First-principles data

Crystal	Symmetry	System	Theory	Remark	Result	experimental value
BiSbTe3	R3m	at 2 GPa	GGA-PBEsol	doubtful: the k-mesh, or the interpolation on it, may be too coarse	electronic density of states near the Fermi level (within about 0.2 eV) 0.451 states/eV per atom	-
La2Hg	P6_3/mmc	lattice fixed to that of La2In	DFT-LDA	-	electronic density of states near the Fermi level (within about 0.2 eV) 1.456 states/eV per atom	-
PdTe	R-3m	lattice fixed to that of PtTe	GGA-PBE	-	electronic density of states near the Fermi level (within about 0.2 eV) 0.516 states/eV per atom; Fermi velocity averaged over the Fermi surface 7.313 10⁵ m/s	-
PtSSe	C2/m	biaxially strained by +4.5% in the (010) plane, cell otherwise fixed	PBE+D3(BJ)	doubtful	electronic density of states near the Fermi level (within about 0.2 eV) 0.114 states/eV per atom	-
MnFeNi6	P4/mmm	+3% uniaxial strain along [001]	r²SCAN	-	electronic density of states near the Fermi level (within about 0.2 eV) 0.464 states/eV per atom; spin polarisation of the electronic states near the Fermi level -39.83 %; maximum spin magnetic moment on a single atom 3.532 μB	-
TaNbC2	Pmc21	on the lattice of TaNbN2	r²SCAN	-	electronic density of states near the Fermi level (within about 0.2 eV) 0.549 states/eV per atom	-
Sc6CdB2Sb	P4/mmm	lattice fixed to that of Sc6InB2Sb	GGA-PBEsol	-	electronic density of states near the Fermi level (within about 0.2 eV) 0.774 states/eV per atom	-
PtMoTe4	P-6m2	-	GGA-PBE	-	electronic density of states near the Fermi level (within about 0.2 eV) 0.445 states/eV per atom	-
ordered Hf0.8Zr0.2N	I4/mmm	under biaxial strain of +2% in the (001) plane	GGA-PBEsol	-	electronic density of states near the Fermi level (within about 0.2 eV) 0.318 states/eV per atom; E(ε) − E(0) 17.37 meV atom⁻¹; average of the two in-plane principal stresses (tension taken as positive) 11.98 GPa	-
AgO	P4_2/mmc	under biaxial strain of +0.8% in the (001) plane	GGA-PBE	-	electronic density of states near the Fermi level (within about 0.2 eV) 0.430 states/eV per atom; Fermi velocity averaged over the Fermi surface 3.637 10⁵ m/s; E(ε) − E(0) 0.653 meV atom⁻¹; average of the two in-plane principal stresses (tension taken as positive) 0.810 GPa	-
Sc3PbC	Pm-3m	+1.5% biaxial strain in the (001) plane	GGA-PBE	-	electronic density of states near the Fermi level (within about 0.2 eV) 0.542 states/eV per atom; E(ε) − E(0) 5.864 meV atom⁻¹; average of the two in-plane principal stresses (tension taken as positive) 3.229 GPa	-
FeSe	P4/nmm	under biaxial strain of -1.5% in the (001) plane	rev-vdW-DF2	doubtful	electronic density of states near the Fermi level (within about 0.2 eV) 0.784 states/eV per atom; Fermi velocity averaged over the Fermi surface 2.450 10⁵ m/s; E(ε) − E(0) 4.167 meV atom⁻¹; average of the two in-plane principal stresses (tension taken as positive) -2.362 GPa	-
PdNi3Ge4	Pm	-2.25% [001] uniaxial strain	WC	-	electronic density of states near the Fermi level (within about 0.2 eV) 0.279 states/eV per atom	-
ordered Sn0.3Ge0.3Si0.4	Imm2	-	r2SCAN+rVV10	doubtful	electronic density of states near the Fermi level (within about 0.2 eV) 0.065 states/eV per atom	-
SbNbSe4	Cmmm	lattice fixed to that of SbNbS4	DFT-LDA	-	electronic density of states near the Fermi level (within about 0.2 eV) 0.483 states/eV per atom	-
MgZr	R-3m	-	DFT-LDA	-	electronic density of states near the Fermi level (within about 0.2 eV) 0.557 states/eV per atom; Fermi velocity averaged over the Fermi surface 4.449 10⁵ m/s	-
WMoGeSi3	P4mm	-1% biaxial strain in the (001) plane	GGA-PBE	-	electronic density of states near the Fermi level (within about 0.2 eV) 0.125 states/eV per atom	-
V2Cl	C222	-	r²SCAN	-	electronic density of states near the Fermi level (within about 0.2 eV) 0.891 states/eV per atom; Fermi velocity averaged over the Fermi surface 2.552 10⁵ m/s	-
Ga3BSb4	R3m	-	SCAN	-	electronic density of states near the Fermi level (within about 0.2 eV) 0.037 states/eV per atom	-
Hf2ZrCN2	Imm2	under biaxial strain of +1% in the (001) plane	GGA-PBEsol	-	electronic density of states near the Fermi level (within about 0.2 eV) 0.260 states/eV per atom	-
tetragonal WB	-	biaxially strained by +1.6% in the (001) plane, cell otherwise fixed	SCAN	-	electronic density of states near the Fermi level (within about 0.2 eV) 0.290 states/eV per atom	-
Ru3Pt	Imm2	-	GGA-PBE	-	electronic density of states near the Fermi level (within about 0.2 eV) 1.075 states/eV per atom; Fermi velocity averaged over the Fermi surface 3.921 10⁵ m/s	-
CoNi2Fe3	P3m1	-	GGA-PBEsol	-	electronic density of states near the Fermi level (within about 0.2 eV) 0.870 states/eV per atom; spin polarisation of the electronic states near the Fermi level -57.95 %; maximum spin magnetic moment on a single atom 2.613 μB	-
ZrGeSb	P4/nmm	-	r²SCAN	-	electronic density of states near the Fermi level (within about 0.2 eV) 0.318 states/eV per atom	-
VTiO4	Cmmm	-	DFT-LDA	-	electronic density of states near the Fermi level (within about 0.2 eV) 0.511 states/eV per atom; spin polarisation of the electronic states near the Fermi level 88.90 %; maximum spin magnetic moment on a single atom 0.890 μB	-
LiLaAg2	P4/mmm	-0.8% [110] uniaxial strain	GGA-PBEsol	-	electronic density of states near the Fermi level (within about 0.2 eV) 0.639 states/eV per atom; Fermi velocity averaged over the Fermi surface 5.242 10⁵ m/s	-
MoHfP2	P-3m1	-	GGA-PBE	-	electronic density of states near the Fermi level (within about 0.2 eV) 0.412 states/eV per atom; Fermi velocity averaged over the Fermi surface 3.858 10⁵ m/s	-
TiTaRu2	P4/mmm	+2% [001] uniaxial strain	GGA-PBEsol	-	electronic density of states near the Fermi level (within about 0.2 eV) 0.797 states/eV per atom; Fermi velocity averaged over the Fermi surface 3.421 10⁵ m/s; E(ε) − E(0) 2.694 meV atom⁻¹; uniaxial stress σ (positive in tension) 3.336 GPa	-
omega-Ta	P6/mmm	-	GGA-PBE	-	electronic density of states near the Fermi level (within about 0.2 eV) 1.044 states/eV per atom; Fermi velocity averaged over the Fermi surface 4.551 10⁵ m/s	-
L12 FePd3	Pm-3m	-	TPSS	-	electronic density of states near the Fermi level (within about 0.2 eV) 0.833 states/eV per atom; Fermi velocity averaged over the Fermi surface 3.218 10⁵ m/s; spin polarisation of the electronic states near the Fermi level -48.10 %; maximum spin magnetic moment on a single atom 3.273 μB	ordered moment = 2.7 μB (Cu3Au type, for Fe)
Cr3Te	Fm-3m	-	DFT-LDA	-	electronic density of states near the Fermi level (within about 0.2 eV) 1.221 states/eV per atom; spin polarisation of the electronic states near the Fermi level 45.29 %; maximum spin magnetic moment on a single atom 1.397 μB	-
SrAl2Si2	P-3m1	-	GGA-PBEsol	-	electronic density of states near the Fermi level (within about 0.2 eV) 0.146 states/eV per atom	-